Computed values

| compound | symmetry | system | theory | remark | result |
|---|---|---|---|---|---|
| the reaction CH3OH* + Cl* → CH3O* + HCl* on Mo(110) precovered with 5.3 Cl per nm² | - | 1.12 nm² cell | rev-vdW-DF2 | the layer rearranges into a higher form than its reference, and a lower one may exist | d(O–H) at the transition state for the bond being cleaved 1.62 Å; H–Cl distance in the transition state, forming bond 1.36 Å; ν‡ (magnitude of the imaginary frequency, fixed slab) 23 cm⁻¹; net charge on the adsorbate at the saddle point (Bader partitioning) -0.63 e; zero-point energy correction to the forward activation energy -0.15 eV |
| monoclinic HfO2 | - | barium–titanium complex (Ba_Hf–Ti_Hf), charge -3, spin 1/2, about C1 symmetry, nucleus: O with 3 Hf at 2.13 to 2.23 Å and 1 Ti at 2.24 Å, 2.24 Å from the atom with the most spin | r2SCAN on HSE06 geometries | in a test radical the isotropic part was over 25% off the all-electron value | isotropic ¹⁷O HFCC -4.15 MHz; axial component of the ¹⁷O hyperfine tensor, (A∥ − A_iso)/2 -1.79 MHz |
| InF3(01-12) | - | reaction In* + 3 F* + 3 iPrOH(g) → In vacancy + In(OiPr)3(g) + 3 HF(g) at a top In atom (originally bonded to 6 F), 1.17 nm² cell | RPBE//r2SCAN+rVV10 | r2SCAN+rVV10 missed its lab check on which materials etch | net reaction energy per atom removed 4.52 eV |
| (Sr,W)-codoped HfO2 in the non-polar Pbcn phase, with Sr on 6.25% and W on 6.25% of cation sites | - | zero pressure, one Hf28Sr2W2O64 SQS | r2SCAN+rVV10 | - | mean Bader charge on Sr atoms 1.60 e; mean Bader charge on Hf atoms 2.73 e; mean Bader charge on W atoms 3.16 e; mean Bader charge on O atoms -1.34 e |
| wurtzite GaN | P63mc | Fe on Ga's site next to a vacancy of Ga, net spin 5 μB at charge -1 and 6 μB at charge -2 | DFT (r2SCAN) | may be a broken-symmetry spin state; the spin is unsure | ΔQ in the one-dimensional configuration coordinate diagram (-1/-2) 1.07 amu^½ Å; max. atomic displacement, -1/-2 0.07 Å |
| Zn substituting for Cu at the Σ5 (310)[001] symmetric tilt grain boundary in θ-CuAl2 | - | boundary loaded with 1.1 solute atoms per nm² | r2SCAN + Landauer transport | this method missed its lab check on pure metals' clean boundaries; may include another fault beside the boundary; the solute hardly binds there; the solute's site lies off the boundary plane; may not be converged | increase in resistance-area product over the clean boundary 0.017 fΩ m²; resistance-area product 0.519 fΩ m²; R̄ 32.5 %; area-normalised Landauer conductance, G/A 0.6254 ×10¹⁵ S/m² |
| non-crystalline In–Ga–Zn oxide with [In]:[Ga]:[Zn] = 1:4:1 | - | O atom (bonded to 2 In and 1 Ga; to 1 In and 2 Ga without the defect; 2.34 Å from the defect) at an O vacancy (charge +2; the missing O was bonded to 2 In and 1 Ga; nearest metals In at 2.3 Å, Ga at 2.7 Å, In at 2.8 Å, Ga at 3.1 Å and Ga at 3.3 Å) | LAK on r2SCAN geometries | such values missed their lab check; a learned potential made the glass | electric quadrupole coupling constant C_Q of the O-17 nucleus 3.66 MHz |
| perovskite BaTiO3 with 6 Sr for Ba and 6 Zr for Ti in 8 formula units | - | one quasi-random cell, stress-free, space group Cc | r2SCAN+rVV10 | not checked against measurements | Sr-site ECoN 9.2; Δr_max(Sr) from the ideal site 0.17 Å; average Zr bond length 2.089 Å; shortest bond distance involving zirconium 2.055 Å; Zr-site ECoN 6; Δr_max(Zr) from the ideal site 0.05 Å |
| cubic BAs | F-43m | Cu on B's site, net spin 1 μB at charge -1 and 0 μB at charge -2 | HISS | from an extrapolated curve; such barriers missed their lab check, and real ones can be far lower | classical hole-capture energy barrier from the crossing of the configuration-coordinate curves, initial charge -2 2.05 eV |
| WBr5* dissociation into WBr4* and Br* on the Si-terminated (112) surface of tetragonal WSi2 with 6.4 preadsorbed Cl atoms per nm² | - | A = 1.24 nm² | harmonic transition-state theory on r2SCAN+rVV10//rev-vdW-DF2 | the same calculation in rev-vdW-DF2 missed its lab check on clean surfaces' barriers; the layer has a lower arrangement that the search missed; the surface itself rearranges; the layer rearranges into a higher form than its reference, and a lower one may exist; may include a further rebuilding of the surface; any barrier to entering the layer is left out; may be too fast, as any rise to the separated fragments isn't counted | log10 of the reactive sticking coefficient at 300 °C, neglecting site blocking by the layer -0.8 |
| zinc blende GaP | F-43m, cubic | cadmium–zinc complex (Cd_Ga–Zn_Ga), minimum-energy configuration at every charge state | hybrid DFT (HSE06) | the pair may not be bound; not checked against measurements | thermodynamic transition level ε(-1/-2) relative to the valence band maximum at a hydrostatic volumetric strain of -1.5% 0.510 eV; thermodynamic transition level ε(-1/-2) relative to the valence band maximum at a hydrostatic volumetric strain of +1.5% 0.501 eV; ε(-1/-2) − E_VBM at -2% (001) biaxial strain, lowest-energy orientation 0.510 eV; ε(-1/-2) − E_VBM at +2% (001) biaxial strain, lowest-energy orientation 0.407 eV; (-1/-2) charge transition level above the VBM at -1% strain under uniaxial stress along [110], most favorable defect orientation 0.503 eV; (-1/-2) charge transition level above the VBM at +1% strain under uniaxial stress along [110], most favorable defect orientation 0.487 eV |
| β-Ga2O3 | - | lithium–zirconium complex (Li_Ga–Zr_Ga), charge 0, spin 1/2, on the Ga site with 4 O at a mean 1.84 Å and the Ga site with 6 O at a mean 2.00 Å, about C1 symmetry, nucleus: Ga with 4 O at 1.83 to 1.86 Å, 3.28 Å from the atom with the most spin | DD-PBE0 on HSE06 geometries | the isotropic part lacks core polarization | gallium-69 contact hyperfine constant -15.6 MHz; axial hyperfine coupling constant b of ⁶⁹Ga (with A∥ = a + 2b) 0.52 MHz |